| formula | theory | shortest interfacial contact distance [Å] | interface dipole (ID) [eV] |
|---|---|---|---|
| P4/mmm MnIr(112) on Cmcm CaPtO3(110) | r²SCAN+rVV10 | 1.78 | -0.89 |